{"compound": "Rh(110) with one Rh atom 5.2 Å below the surface replaced by H", "system": "H sits at the side of the vacancy, whose formation is included", "method": "rev-vdW-DF2", "height of H above the clean surface's top atoms [Å]": -4.31, "displacement of H from the lattice site [Å]": 1.13, "distance from H to the nearest Rh [Å]": 1.83, "Bader charge of H [e]": -0.07, "largest displacement of a host atom [Å]": 0.07}
{"compound": "CF2 adsorbed on Pt(111), with a quarter layer of O in fcc hollows (2×2)", "system": "coverage 0.94 per nm², reacted: COF2 (with O from the surface, unbound)", "method": "rev-vdW-DF2", "remark": "not checked against measurements; other products may be lower", "reactive adsorption energy from the gas (negative if exothermic) [eV]": -3.30}
{"compound": "polar Pca2₁ phase of Hf₀.₅Zr₀.₅O₂ doped with C on 3.12% of anion sites and compensated by vacancies on 3.12% of O sites", "system": "stress-free, one quasi-random Hf16Zr16C2O60 cell, uniform polarization reversal with the polar and spacer layers swapping roles", "method": "r2SCAN+rVV10", "remark": "this method missed its lab check; real films switch at far lower fields", "intrinsic coercive field from the path's steepest slope (forward) [MV/cm]": 8.8, "intrinsic coercive field from the path's steepest slope (backward) [MV/cm]": 3.6}
{"compound": "bixbyite In₂O₃", "space_group": "Ia3̄", "system": "Niᵢ defect, charge +2, 2 unpaired electrons, no free-carrier scattering", "method": "r2SCAN + T-matrix and Boltzmann transport", "remark": "this method missed its lab check on dopants that give free carriers; the defect's scattering is probably a little low; leaves out scattering by the defect's spin or reorientation", "threshold defect concentration (lowering the lattice thermal conductivity at 300 K by 10%) [cm⁻³]": 5.8e+19}
{"compound": "a shorted capacitor of polar (Pca21) Hf0.5Zr0.5O2 (001) between RuAl(110) electrodes", "system": "8 cation planes thick, ordered alloy, CsCl-type RuAl strained to fit the film, abrupt single-domain model, polarization counted from cubic fluorite, with 1 O added for each outermost cation at its top interface, at the top electrode", "method": "r2SCAN+rVV10", "remark": "this method missed its lab check; an electrode reconstructed; includes any change in the interface's bonding", "change in the electron barrier on polarization switching (pointing away from the electrode minus toward it) [eV]": 0.16, "effective screening length [Å]": 0.013}
{"compound": "the reaction SiFI* → SiF* + I* on Co/Si-terminated CoSi2(110)", "method": "r2SCAN+rVV10//rev-vdW-DF2", "remark": "not checked against measurements", "reaction energy (each species adsorbed separately) [eV]": -0.88}
{"compound": "gaseous CrOCl3", "system": "name: trichlorooxochromium", "method": "G0W0@ωB97X-D3(BJ)//ωB97X-D3(BJ)", "remark": "not checked against measurements", "binding energy of occupied level 13 (counted from the highest, with levels of like energy grouped) [eV]": 15.5, "binding energy of occupied level 14 (counted from the highest, with levels of like energy grouped) [eV]": 15.7, "binding energy of occupied level 15 (counted from the highest, with levels of like energy grouped) [eV]": 25.3, "binding energy of occupied level 16 (counted from the highest, with levels of like energy grouped) [eV]": 25.7, "binding energy of occupied level 17 (counted from the highest, with levels of like energy grouped) [eV]": 30.3}
{"compound": "W on Zn's site with added H near the interface of amorphous Al2O3 on amorphous InGaZn4O7", "system": "0.0 Å into the amorphous Al2O3 from interface 1", "method": "HSE06", "remark": "one site in one model", "net spin moment (charge state +2) [μB]": 1, "largest Hirshfeld spin of one atom, on W (charge state +2) [μB]": 0.75}
{"compound": "the aqueous cleavage of the Y-O bond of Y(OH)2(H2O)-OSi(OH)3 (a cluster model of a silicate of Y) by acid hydrolysis with H3O⁺", "system": "3 further explicit waters, etchant at 1 mol/L, hydrolysis", "method": "ωB97M-V/C-PCM//B3LYP-D4", "remark": "this method missed its lab check; includes the metal's uptake of water; the metal may hold too few waters; forms with a further bridge, which can be much lower, were left out", "Gibbs energy of the product complex relative to the separated reactants (25 °C) [kJ/mol]": -119.4}
{"compound": "SiHCl₃* → SiHCl₂* + Cl* on Si-terminated tetragonal MoSi₂(112) with 16.9 preadsorbed Si atoms/nm²", "system": "1.24 nm² cell", "method": "harmonic transition-state theory on r2SCAN+rVV10//rev-vdW-DF2", "remark": "the same calculation in rev-vdW-DF2 missed its lab check on clean surfaces' barriers; the layer has a lower arrangement that the search missed; the surface itself rearranges; counts from the reactant's rearranged layer; the top may be too high, as its layer is in a higher form than the reactant's", "log10 of the reaction probability per collision from the gas (300 °C)": -6.0}
{"compound": "reaction Ru(CH2CHCHCH2)(PhEt)* → Ru(cyclo[C(CH2CH2)CHCHCHCHCH])(CH2CHCHCH2)* + H* on Ru(10-15) precovered with 5.9 NH per nm²", "system": "1.69 nm² cell, PhEt: ethylbenzene", "method": "harmonic transition-state theory on r2SCAN+rVV10//rev-vdW-DF2", "remark": "the same calculation in rev-vdW-DF2 missed its lab check on clean surfaces' barriers; the layer rearranges into a higher form than its reference, and a lower one may exist; the barrier may be far too high, as the path may not begin at the reactant's lowest pose; the search may have missed a lower arrangement of the layer; may be too fast, as any rise to the separated fragments isn't counted", "log10 of the forward rate constant in s⁻¹ (200 °C)": 4.4, "log10 of the forward rate constant in s⁻¹ (300 °C)": 5.7, "log10 of the forward rate constant in s⁻¹ (400 °C)": 6.7}
{"compound": "MgZnO2 (Pmc21) with Sb on 6.25% of the Zn sites (1.3×10²¹ cm⁻³)", "system": "ordered alloy, periodic array of neutral dopants, at the undoped r2SCAN lattice, site symmetry m, no spin-orbit coupling", "method": "LAK on r2SCAN geometries", "remark": "not checked against measurements; another form is close in energy, and other methods may prefer it; the Fermi level is uncertain", "Fermi level above the conduction band edge [eV]": 0.678}